| Formula | Space group | Case | Functional | Remark | Result |
|---|---|---|---|---|---|
| zinc-blende ZnS | F-43m | Ni on Zn's site, with the pure elements as reservoirs | rev-vdW-DF2 with HSE06 band edges | not checked against measurements | E_form (EF at midgap) 1.78 eV; most stable charge state with the Fermi level at midgap 0.00 e |
| amorphous In-Ga-Zn oxide (In:Ga:Zn = 1:4:1) | - | Ga atom (with a share of the trapped electrons; neighbours O at 1.89, 1.94 and 1.95 Å; nearest metal Ga at 2.60 Å; 2.54 Å from the defect) at interstitial H (charge -1; as a hydroxyl; nearest metals Ga at 2.4 Å, Ga at 2.4 Å, Ga at 2.5 Å, In at 2.6 Å and Ga at 2.8 Å) | LAK on r²SCAN geometries | such values missed their lab check; a learned potential made the glass; metals trap two of the electrons, and in HSE06 such forms are almost never as stable as charge +1; includes a lasting rearrangement of the glass | C_Q (e²qQ/h) of ⁷¹Ga 34.8 MHz; asymmetry parameter η of the electric field gradient tensor 0.47 |
| fluorinated wurtzite ZnO(10-10), with 11.9 F per nm² | - | surface Zn atom (bonded to 2 F and O, and to F of the adsorbate; 1.2 Å below the adsorbate-free surface's top heavy atom; one of 2 alike) beside reacted ClF3 (split into ClF2 (on O and Zn) and F (on Zn)), coverage 0.75 per nm² | r²SCAN ΔSCF on r²SCAN+rVV10 geometries | its lab check passed, but had no case like this; the surface is metastable, as it has a lower form; its calibration, in a metal, may not carry over; other products may be lower | Zn 2p3/2 binding energy (referenced to the vacuum level of the adsorbate-free surface, calibrated to one measured line) 1028.59 eV |
| heavily doped InGaZnO₄ (R3m) in which 1.4×10²¹ cerium atoms per cm³ replace 11.1% of the indium atoms | - | periodically doped crystal, Ga and Zn segregated by layer, neutral dopants, cell held at the pristine r2SCAN size and shape, no spin-orbit interaction | TASK on r²SCAN geometries | the same calculation in HSE06 missed its lab check; dopant states pin the Fermi level, so the carrier count is an estimate | rigid-band blue shift of the absorption edge of the undoped host at the same electron density 0.660 eV; electron optical mass (pristine host, rigid-band model, same carrier concentration) 0.360 m_e; bare plasma frequency ωp of the pristine host under rigid-band n-type doping to the same carrier density 1.27 eV |
| amorphous oxide with a metal composition of In:Ga:Zn = 3:1:1 | - | Zn atom (bonded to 4 O; 3.06 Å from the defect) at an O vacancy (charge +2; the missing O was bonded to 2 In and 2 Zn; nearest metals Zn at 2.1 Å, In at 2.2 Å, In at 2.4 Å, Zn at 3.1 Å and In at 3.8 Å) | DFT (r2SCAN) | such values missed their lab check; a learned potential made the glass | ⁶⁷Zn quadrupolar coupling constant C_Q -18.7 MHz; asymmetry parameter η of the electric field gradient tensor 0.40 |
| SiH₃CH₃ adsorbed on a silicon-terminated Mo₃Si(110) slab precovered with 5.9 iodine atoms per nm² | - | in-plane cell area 1.35 nm² | RPBE//rev-vdW-DF2 | the same calculation in rev-vdW-DF2 missed its lab check on clean surfaces; it binds differently on the clean surface | E_ads − E_ads(clean surface), positive if weaker 0.86 eV |
| interstitial H near the interface of amorphous La2O3 on amorphous SiO2 | - | 3.5 Å into the amorphous SiO2 from interface 2, bonded to 1 O at charge +1, bonded to 1 Si at charge -1 | hybrid DFT (HSE06) | one site in one model; a metastable level; not converged with the cell's size; its depth differs with its charge; this method missed its lab check; includes rebonding | ΔQ (0/-1) 19.8 amu^½ Å |
| Ga1 N1 | - | F_{N}–Cd_{Ga} center, q = -1 | DFT (r2SCAN) | - | Bader charge on a single N atom at 3.7 Å from the defect centre -1.62 e; Bader charge on a single Ga atom at 3.7 Å from the defect centre 1.61 e; Bader charge on a single Ga atom at 4.2 Å from the defect centre 1.61 e |